Computed values

With hybrid DFT (HSE06), we obtain for a vanadium substitutional on germanium in Ag2GeS3 (space group Cmc21, #36) a transition level above valence band (0/-1) of 0.98 eV and a transition level below conduction band (0/-1) of 0.66 eV.